DFT results

1. alpha-cristobalite SiO2 (101) surface, single silanol coverage 4.9 /nm², reaction O-H* + P(NMe2)3 → O-P(NMe2)2* + HNMe2 (first ligand exchange), lateral cell area of 1.63 nm²: rev-vdW-DF2//r2SCAN+rVV10 (remark: not checked against measurements) adsorption energy before reaction (negative if bound) -0.86 eV, reaction energy (from the separated reactants to the separated products) -0.82 eV, reaction energy (from the separated reactants to the separated products, at the best site found) -0.92 eV, reaction energy (from the separated reactants to the adsorbed products, before desorption) -0.98 eV, desorption energy of the gaseous product 0.16 eV
2. elemental rhodium (Fm-3m, no. 225), exchange of a solute Al atom with a neighboring Rh vacancy, jump vector (0, 0.5, 0.5) in fractional coordinates, jump length 2.69 Å: PBEsol (remark: not checked against measurements) energy barrier 0.73 eV